DFT results

r²SCAN predicts that an ordered substitutional alloy with Cu occupying 1/16 of the Mo sites in molybdenum (space group Im3̄m, cubic) (Mo₁₅Cu (Pm-3m), neutral cell) has an average cell edge a reduced to the host unit cell of 3.139 Å.
RPBE predicts that an ordered alloy with P on 1 of 16 Ge sites in Ge (space group Fd-3m) (neutral Ge15P cell of symmetry F-43m) has an average cell edge a reduced to the host unit cell of 5.819 Å.
GGA-PBEsol gives an ordered substitutional alloy with Mg occupying 1/16 of the Ru sites in ruthenium (space group P6₃/mmc, hexagonal) (neutral Ru₁₅Mg supercell, space group P6̄m2) an average cell edge a reduced to the host unit cell of 2.699 Å and a mean c lattice constant per host cell of 4.273 Å.